crystal	space group	case	functional	remark	residual resistivity [μΩ cm]	residual resistivity per defect concentration [μΩ cm per % of sites]
cobalt silicide (Co₂Si)	Pnma	random vacancies on the Co sublattice, defect concentration 3.1 per 100 sites overall, 5% on the Co sublattice, FM starting configuration, frozen lattice, orientationally averaged, 1/ρ = 1/ρ_↑ + 1/ρ_↓	PBEsol + Kubo-Greenwood	may be somewhat high, as the method gives the perfect crystal a resistivity too; spin mixing could raise it; unreliable and perhaps mostly an artifact, as the method gives even the perfect crystal a sizable resistivity; the host has few or slow carriers, so it may be off severalfold; functionals differ widely on it; any ferromagnetism of this host is weak, and may not be real	110	35
Rh-Al compound RhAl	Pm3̄m	randomly distributed substitutional W on Rh sites, mean over directions with stationary atoms, defect-to-lattice-site ratio 2.8:100, or 6% of the rhodium positions	LDA + Kubo-Greenwood on PBEsol geometries	the extrapolation to zero broadening is over 20% unsure	67.3	24
Cu	Fm3̄m	randomly distributed substitutional Ge on Cu sites, 5.8 defects per 100 lattice sites, static lattice, directionally averaged	LDA + Kubo-Greenwood on PBEsol geometries	-	14.3	2.5
Rh	Fm3̄m	randomly distributed substitutional In on Rh sites, 2.9 defects per 100 lattice sites, static lattice, directionally averaged	r2SCAN + Kubo-Greenwood on PBEsol geometries	-	9.5	3.3